compound	symmetry	case	theory	remark	result
GaN	-	V_N-Be_Ga pair, charge +2, Cs symmetry, local vibrational mode: the 2nd highest of 5	DFT (r2SCAN)	-	share of the mode's kinetic energy (on the defect's Be) 0.48; share of the mode's kinetic energy (on an N 1.71 Å from the defect's Be) 0.13; share of the mode's kinetic energy (on an N 1.69 Å from the defect's Be, the higher in share of 2 such) 0.09; share of the mode's kinetic energy (on an N 1.69 Å from the defect's Be, the lower in share of 2 such) 0.08; angle of the motion from the c axis (for the defect's Be) 21 degrees
InP	-	Cd_In-C_P pair, charge -1, C3v symmetry, local vibrational mode: the 2nd highest of 2	DFT (r2SCAN)	may depend on the cell's size and k-points; may lie within the host's longitudinal optical band	share of the mode's kinetic energy (on the defect's C) 0.46; angle of the motion from a ⟨111⟩ direction (for the defect's C) 0 degrees
HfO2	Pca21, No. 29	C_O-C_O pair, charge 0, at a 4-fold site of O, C1 symmetry, local vibrational mode: the highest of 2, mainly a stretch of C-C	DFT (r2SCAN)	-	share of the mode's kinetic energy (on one of the defect's two C) 0.51; share of the mode's kinetic energy (on the other of the defect's two C) 0.48
alpha-quartz GeO2	P3121, No. 152	P_Ge-Al_Ge pair, charge 0, C1 symmetry, local vibrational mode: the 7th highest of 12, in a phonon gap	DFT (r2SCAN)	may lie within the host's longitudinal optical band	share of the mode's kinetic energy (on the defect's Al) 0.36; share of the mode's kinetic energy (on an O 1.73 Å from the defect's Al) 0.17; share of the mode's kinetic energy (on an O 1.74 Å from the defect's Al) 0.15; share of the mode's kinetic energy (on a nearby Ge) 0.06; angle of the motion from the c axis (for the defect's Al) 62 degrees
hexagonal La2O3	P-3m1, No. 164	Al_La, charge -1, Cs but nearly C3v symmetry, local vibrational mode: the 4th highest of 4, mainly a stretch of O-Al	DFT (r2SCAN)	-	share of the mode's kinetic energy (on the defect's Al) 0.33; share of the mode's kinetic energy (on an O 1.81 Å from the defect's Al) 0.28; share of the mode's kinetic energy (on an O 1.79 Å from the defect's Al, the highest in share of 3 such) 0.10; share of the mode's kinetic energy (on an O 1.79 Å from the defect's Al, the 2nd highest in share of 3 such) 0.08; share of the mode's kinetic energy (on an O 1.79 Å from the defect's Al, the 3rd highest in share of 3 such) 0.08; angle of the motion from the c axis (for the defect's Al) 1 degrees
GaAs	-	N_As-As_Ga pair, charge 0, C3v symmetry, local vibrational mode: the 2nd highest of 2	DFT (r2SCAN)	may lie within the host's longitudinal optical band	share of the mode's kinetic energy (on the defect's N) 0.24; share of the mode's kinetic energy (on a Ga 1.92 Å from the defect's N, the highest in share of 3 such) 0.16; share of the mode's kinetic energy (on a Ga 1.92 Å from the defect's N, the 2nd highest in share of 3 such) 0.16; share of the mode's kinetic energy (on a Ga 1.92 Å from the defect's N, the 3rd highest in share of 3 such) 0.16; share of the mode's kinetic energy (on a nearby As) 0.03; angle of the motion from a ⟨111⟩ direction (for the defect's N) 0 degrees
C-type Y2O3	-	Ge_Y-Al_Y pair, charge -1, C1 symmetry, local vibrational mode: the highest of 3 found about its light atoms, mainly a stretch of O-Al	DFT (r2SCAN)	-	share of the mode's kinetic energy (on an O 1.80 Å from the defect's Al) 0.47; share of the mode's kinetic energy (on the defect's Al) 0.21; share of the mode's kinetic energy (on a nearby O) 0.06; share of the mode's kinetic energy (on an O 1.82 Å from the defect's Al) 0.02; angle of the motion from a ⟨110⟩ direction (for the defect's Al) 16 degrees